First-principles data

the first transition state in the aqueous cleavage of the Si-Si bond of SiH(SiH3)2-SiH3 (a cluster model of silicon) by two HF, 3 further explicit waters, etchant at 1 mol/L, its parts already together, associative path; at this point: Si-F forms and 2 H transfers by ωB97M-V/SMD//B3LYP-D4 => WBI of the Si–Si bond to the leaving group 0.98, intrinsic atomic orbital (IAO) charge on the Si center 0.26 e, IAO charge on the leaving Si 0.38 e, Wiberg bond order (WBO) of the forming silicon–fluorine bond 0.18
reaction Ni(Me-amd)* → Ni* + Me-amd* on Ni(111), Me-amd: N,N'-dimethylacetamidinate by r2SCAN+rVV10//rev-vdW-DF2 (remark: the same calculation in rev-vdW-DF2 missed its lab check) => intrinsic activation energy of the surface step, from the adsorbed reactant 0.51 eV
Cu at the Ru(0001)/bcc Ta(110) coincidence interface, A = 0.76 nm² per solute, coincidence lattice of 6:5 surface meshes, azimuthal rotation 19.5°, Ta strained by 0.2% and -1.8% by RPBE (remark: not checked against measurements; an idealized interface, with no sites tried inside the Ta) => E_seg at the most favorable segregation site, relative to a substitutional site in bulk Ru (negative if bound) -0.47 eV
reaction RuO(OH)⁺(g) → Ru(OH)⁺(g) + O(g) by ωB97M-V//ωB97X-D3(BJ) (remark: not checked against measurements; unsure, as CCSD(T) disagrees) => ΔE_diss(0 K) 4.38 eV
gas-phase reaction e + MoF5(NCO) → MoF4(NCO) + F⁺ + 2e by PBE0-D3(BJ)//ωB97X-D3(BJ) (remark: not checked against measurements) => thermochemical threshold at 0 K 20.94 eV
diamond cubic Si, boron in an interstitial position, total magnetic moment 1 μB for q = 0 and 0 μB for q = -1 by HISS (remark: one charge is never the lowest (negative U); such values missed their lab check) => vertical emission energy for radiative electron capture at charge state 0 0.13 eV, vertical absorption energy for exciting an electron from the defect at charge -1 to the conduction band 0.70 eV, classical (Franck-Condon) emission energy for radiative hole capture at charge -1 0.72 eV, E_abs for hole photoemission to the valence band from q = 0 (vertical) 1.29 eV
C (Fd-3m, cubic), brittle cleavage on a (111) plane containing an interstitial hydrogen layer, H areal density 18.24 nm⁻², i.e. 1 per 2D primitive cell, uncharged cell, interlayer spacing 1.54 Å at the cut by DFT (r2SCAN) (remark: the electronic state may change as the cut opens; the guests by themselves already part the crystal) => normal traction Tn at rigid opening δ = 0.25 Å 0.75 GPa, normal traction Tn at rigid opening δ = 0.45 Å 0.90 GPa, normal traction Tn at rigid opening δ = 0.65 Å 0.95 GPa, normal traction Tn at rigid opening δ = 0.9 Å 0.83 GPa, normal traction Tn at rigid opening δ = 1.4 Å 0.63 GPa, normal traction Tn at rigid opening δ = 2.2 Å 0.38 GPa
C2H4 adsorbed on the Al/Ni-terminated NiAl(110) surface by RPBE//rev-vdW-DF2 (remark: the same calculation in rev-vdW-DF2 missed its lab check) => adsorption energy ΔE_ads (exothermic negative) 0.11 eV, E_f (vs. CH4(g), H2(g)) 2.53 eV
oxygen vacancy (V_O) close to the interface between amorphous SiO2 and amorphous InGaZnO4, distance to interface 1 = 5.6 Å, in a-SiO2, Si coordination number 2 by DFT (r2SCAN) (remark: one site in one model; one charge is only metastable; not converged with the cell's size; the same calculation in HSE06 missed its lab check) => trap energy ET − EV for the +2/+1 transition, with respect to the a-InGaZnO4 valence band 2.42 eV, trap energy ET − EV for the +1/0 transition, with respect to the a-InGaZnO4 valence band 2.85 eV
Cl-adsorbed GaAs(110) (θ = 4.4 Cl/nm², initially adsorbate-free surface), 1.35 nm² surface cell by r2SCAN+rVV10 (remark: a rebuilt layer, which a real surface needn't reach) => q_Ga from Bader analysis before modification, averaged over surface Ga that will bond to 1 added Cl 0.70 e, ⟨q_Bader⟩ after modification, surface Ga coordinated by 1 added Cl 1.01 e, initial mean bond distance to back-bonded As neighbors, intact bonds, for surface Ga that takes up 1 added Cl 2.438 Å, mean bond distance from surface Ga carrying 1 added Cl to its back-bonded As neighbors, intact bonds, after modification 2.472 Å
CuCl⁻ + NH3⁺ ion-pair channel of gas-phase CuCl(NH3) under electron impact by r2SCAN-D4//ωB97X-D3(BJ) (remark: not checked against measurements) => thermochemical threshold at 0 K 10.34 eV
interstitial H in amorphous In-Ga-Zn oxide (In:Ga:Zn = 1:3:2), 168-atom sample no. 1 by HSE06 (relaxed in HSE06) + transition-state theory with r2SCAN prefactors (remark: a learned potential made the glass; the activation energy is too high, to judge by measurements) => activation energy of the defect diffusion coefficient, charge +1, 100–400 °C 1.39 eV, log₁₀(D₀ / cm² s⁻¹) for charge state +1, 100–400 °C -1.0
(In + Ta)-doped rutile TiO2 (8-f.u. cell, Ti sites substituted with 2 In and 2 Ta), lowest arrangement found, stress-free, space group Ima2, the ideal rutile cell's axes a ≤ b, single domain at 0 K and fixed strain by DFT-PBEsol (remark: the same calculation in r2SCAN+rVV10 missed its lab check; undoped rutile TiO2 comes out much too soft) => b-axis relative permittivity between −1 and +1 MV/cm 89.3, induced dipole moment per unit volume along b in a 1 MV/cm field 7.82 μC/cm², energy stored per unit volume in a 1 MV/cm field parallel to b 3.69 J/cm³
amorphous SiO2 with 4.1 OH per 100 Å² of surface, reaction C3H9OSi* + H* → C3H10OSi at a full inhibitor layer of (diethylamino)trimethylsilane (bound by SiMe3(NEt2) + H* → SiC3H9* + C4H11N; 2.8 per nm²), 1.45 nm² supercell by ωB97M-V//r2SCAN+rVV10 (remark: r2SCAN+rVV10 missed its lab check on layers' densities and losses; a lower path may exist; an unconfirmed saddle; one patch of a glass that a learned potential made; the slab has a lower form) => Ea 1.52 eV
the reaction CCHCHCCHC* → CCHCHC* + CHC* on Rh(111) by optB88-vdW//rev-vdW-DF2 (remark: the same calculation in rev-vdW-DF2 missed its lab check) => intrinsic activation energy of the surface step, from the adsorbed reactant 1.51 eV
bare Cu(111) slab, reaction HfCpCl3 → Hf(C5H5)Cl2* + Cl* (HfCpCl3 = trichloro(cyclopentadienyl)hafnium) at a full inhibitor layer of acetylacetone (enol) (bound by Hacac → C5H7O2* + ½ H2; 2.7 per nm²), less one molecule per cell,, A = 1.48 nm², P = 10 Pa by transition-state theory on r2SCAN+rVV10 (remark: not checked against measurements; the inhibitors move aside, over an unknown barrier; with estimated vibrations) => kB T² d ln k/dT for the reaction from the adsorbed state at 250 °C 0.10 eV, lg(A/s⁻¹) for the forward reaction of the adsorbed reactant, T = 250 °C 13.1, base-10 logarithm of the unimolecular rate constant from the adsorbed state in s⁻¹ at 250 °C 12.1, log kb (base 10, backward reaction, s⁻¹) at 250 °C 10.7, log10(r_fwd / s⁻¹) per site at 250 °C, reverse reaction neglected 4.1
InPtLi2 (F-43m, cubic) by DFT (r2SCAN) (remark: not checked against measurements) => squared intraband plasma frequency in energy units, ħ²ω_p² 51.9 eV²
gaseous Co(SiH3)(CO)2 by ωB97X-D3(BJ) (remark: a ground state's spin is unsure) => dipole moment μ 4.18 D
α-PbO2-type (TiO2)_8 cell with Ga occupying 1 and V occupying 1 of the Ti positions, energetically preferred among sampled configurations, mechanically free by DFT (LDA) (remark: the same calculation in r2SCAN+rVV10 missed its lab check; these methods wrongly put other TiO2 phases below rutile; the α-PbO2-type cell's phonons weren't tested) => energy relative to rutile -42.0 meV per formula unit
lone Au adatom on free-standing phosphorene-like (puckered) monolayer SnSe by hybrid DFT (HSE06) (remark: such sites, shapes and spins missed their lab check) => M_tot (spin only, q = -2) 1 Bohr magnetons, nearest-neighbor Au–Sn distance in charge state -2 2.64 Å, Au atom height h relative to the outer atomic plane of the sheet at charge -2 1.22 Å, net atomic charge of Au from Bader analysis, charge state -2 -0.54 e
insertion GeCl4(g) + SiCl2(g) → GeCl3SiCl3(g) by r2SCAN-D4//ωB97X-D3(BJ) => enthalpy of reaction at 298 K -201.0 kJ/mol
CoCp2 adsorbed on bare AlN(10-10), coverage 1.08 × 10¹⁴ cm⁻², molecular state by RPBE-D3//r2SCAN+rVV10 (remark: not checked against measurements; partly dissociated, with a bond stretched by over 18%; a dense layer's value rather than a lone molecule's; at best metastable, as a reacted form is lower in r2SCAN+rVV10) => adsorbate binding energy Eb (more negative = stronger binding) -1.35 eV
non-crystalline Si3N4 with 4.3 surface NH2 and 4.3 surface NH per square nanometer, reaction [C6H5S]* + HfCl4 → Cl* + [C6H5S]HfCl3 at a full inhibitor layer of benzenethiol (bound by PhSH + NH2* → C6H5S* + NH3; 3.4 per nm²), 1.16 nm² supercell by r2SCAN+rVV10 (remark: not checked against measurements; its edge-sharing tetrahedra may be unusually reactive; one patch of a glass that a learned potential made; the slab has a lower form) => transition-state energy relative to the separated reactants 1.63 eV, Ea from the adsorbed state 2.09 eV, ΔE_rxn (separated reactants → adsorbed products) 0.15 eV, E(separated products) − E(separated reactants) 0.56 eV
amorphous Ga-Zn mixed oxide with a molar Ga-to-Zn ratio of 1:5, Zn atom (bonded to 4 O; 2.11 Å from the defect) at an O vacancy (charge +2; the missing O was bonded to 4 Zn; nearest metals Zn at 2.1 Å, Zn at 2.3 Å, Zn at 2.3 Å, Zn at 2.4 Å and Zn at 2.9 Å) by LAK on r2SCAN geometries (remark: such values missed their lab check; a learned potential made the glass) => C_Q (e²qQ/h) of ⁶⁷Zn 42.3 MHz